DFT results

amorphous GaZnO_x (Ga/Zn = 2/1), Ga atom (bonded to 4 O; 2.36 Å from the defect) at interstitial H (charge -1; as a hydroxyl; nearest metals Ga at 2.4 Å, Ga at 2.6 Å, Ga at 2.9 Å, Zn at 3.0 Å and Ga at 3.1 Å) by LAK on r²SCAN geometries (remark: such values missed their lab check; a learned potential made the glass; metals trap two of the electrons) => ⁷¹Ga quadrupole coupling constant (C_Q) 10.7 MHz
amorphous GaZnO_x (Ga/Zn = 5/1), Ga atom (bonded to 4 O at 1.84 to 1.89 Å), pristine, quenched model 4 by LAK on r²SCAN geometries (remark: such values missed their lab check; a learned potential made the glass) => ⁷¹Ga quadrupole coupling constant (C_Q) 12.2 MHz
amorphous 3:2:1 indium-gallium-zinc oxide, Ga atom (bonded to 4 O; 3.59 Å from the defect) at interstitial H (charge +1; as a hydroxyl; nearest metals Ga at 2.5 Å, In at 2.6 Å, In at 2.8 Å, In at 3.1 Å and In at 3.3 Å) by DFT-r2SCAN (remark: such values missed their lab check; a learned potential made the glass) => ⁷¹Ga quadrupole coupling constant (C_Q) -15.0 MHz, η (EFG) 0.79
amorphous 1:4:1 indium-gallium-zinc oxide, Ga atom (bonded to 5 O; to 4 O without the defect; 3.46 Å from the defect) at an O vacancy holding two H (charge 0; as two H on metals; the missing O was bonded to 1 In, 1 Ga and 1 Zn; nearest metals Ga at 1.7 Å, Zn at 2.1 Å, In at 2.3 Å, Ga at 3.3 Å and Ga at 3.7 Å) by HSE06 on r²SCAN geometries (remark: such values missed their lab check; a learned potential made the glass) => ⁷¹Ga quadrupole coupling constant (C_Q) -22.9 MHz
amorphous 2:3:1 indium-gallium-zinc oxide, Ga atom (bonded to 4 O; 3.90 Å from the defect) at an O vacancy holding two H (charge 0; as two H on metals; the missing O was bonded to 2 In and 2 Ga; nearest metals Ga at 2.2 Å, In at 2.3 Å, In at 2.4 Å, Ga at 2.5 Å and In at 3.4 Å) by LAK on r²SCAN geometries (remark: such values missed their lab check; a learned potential made the glass; the sign means little, as η is near 1) => ⁷¹Ga quadrupole coupling constant (C_Q) 15.6 MHz
amorphous In-Ga oxide (In:Ga = 1:5), Ga atom (bonded to 4 O at 1.83 to 1.86 Å), defect-free, quenched sample 7 by LAK on r²SCAN geometries (remark: such values missed their lab check; a learned potential made the glass) => ⁷¹Ga quadrupole coupling constant (C_Q) 16.7 MHz
amorphous InGaO_x (In/Ga = 1/2), Ga atom (bonded to 5 O; 2.34 Å from the defect) at interstitial H (charge +1; as a hydroxyl; nearest metals Ga at 2.3 Å, Ga at 2.4 Å, In at 2.5 Å, Ga at 3.0 Å and In at 3.0 Å) by DFT-r2SCAN (remark: such values missed their lab check; a learned potential made the glass) => ⁷¹Ga quadrupole coupling constant (C_Q) 15.4 MHz, η (EFG) 0.61
amorphous GaZnO_x (Ga/Zn = 1/2), Ga atom (bonded to 4 O at 1.80 to 1.92 Å), pristine, quenched model 3 by LAK on r²SCAN geometries (remark: such values missed their lab check; a learned potential made the glass) => ⁷¹Ga quadrupole coupling constant (C_Q) 18.5 MHz
am-Ga2O3, Ga atom (bonded to 4 O; 3.03 Å from the defect) at an O vacancy (charge +2; the missing O was bonded to 3 Ga; nearest metals Ga at 2.4 Å, Ga at 2.7 Å, Ga at 2.8 Å, Ga at 3.0 Å and Ga at 3.0 Å) by HSE06 on r²SCAN geometries (remark: such values missed their lab check; a learned potential made the glass) => ⁷¹Ga quadrupole coupling constant (C_Q) 25.7 MHz
amorphous 1:3:2 indium-gallium-zinc oxide, Ga atom (bonded to 5 O; 3.63 Å from the defect) at an O vacancy with one H 2.1 Å away (charge -1; as H on metal; the missing O was bonded to 1 In, 1 Ga and 1 Zn; the metals nearest to the vacant site are Zn at 1.5 Å, Ga at 1.6 Å, In at 2.4 Å, Ga at 3.1 Å and Zn at 3.3 Å) by LAK on r²SCAN geometries (remark: such values missed their lab check; a learned potential made the glass; the structure isn't a minimum in HSE06; metals trap two of the electrons, and in HSE06 such forms are almost never as stable as charge +1) => ⁷¹Ga quadrupole coupling constant (C_Q) -23.4 MHz
amorphous InGaO_x (In/Ga = 1/1), Ga atom (bonded to 5 O; 3.47 Å from the defect) at an O vacancy (charge 0; the missing O was bonded to 3 In and 1 Ga; nearest metals Ga at 1.5 Å, In at 2.0 Å, In at 2.4 Å, In at 2.5 Å and Ga at 3.5 Å) by DFT-r2SCAN (remark: such values missed their lab check; a learned potential made the glass) => ⁷¹Ga quadrupole coupling constant (C_Q) -11.4 MHz, η (EFG) 0.63
amorphous GaZnO_x (Ga/Zn = 1/1), Ga atom (bonded to 4 O; 3.25 Å from the defect) at an O vacancy (charge 0; the missing O was bonded to 2 Ga and 1 Zn; nearest metals Ga at 1.2 Å, Ga at 1.6 Å, Zn at 2.1 Å, Zn at 2.8 Å and Ga at 3.2 Å) by HSE06 on r²SCAN geometries (remark: such values missed their lab check; a learned potential made the glass) => ⁷¹Ga quadrupole coupling constant (C_Q) 16.1 MHz
amorphous InGaO_x (In/Ga = 3/1), Ga atom (bonded to 4 O at 1.81 to 1.93 Å), pristine, quenched model 5 by r²SCAN with semicore states (remark: such values missed their lab check; a learned potential made the glass; the sign means little, as η is near 1) => ⁷¹Ga quadrupole coupling constant (C_Q) 19.0 MHz
amorphous 4:1:1 indium-gallium-zinc oxide, Ga atom (bonded to 4 O; 3.01 Å from the defect) at an O vacancy holding one H (charge +1; as H on metal; the missing O was bonded to 4 In; nearest metals In at 2.1 Å, In at 2.3 Å, In at 2.5 Å, In at 2.6 Å and Ga at 3.3 Å) by HSE06 on r²SCAN geometries (remark: such values missed their lab check; a learned potential made the glass) => ⁷¹Ga quadrupole coupling constant (C_Q) 13.8 MHz
amorphous 2:1:3 indium-gallium-zinc oxide, Ga atom (bonded to 4 O; 3.83 Å from the defect) at interstitial H (charge +1; as a hydroxyl; nearest metals Zn at 2.3 Å, Ga at 2.5 Å, Ga at 2.6 Å, In at 2.6 Å and In at 2.9 Å) by HSE06 on r²SCAN geometries (remark: such values missed their lab check; a learned potential made the glass) => ⁷¹Ga quadrupole coupling constant (C_Q) -23.0 MHz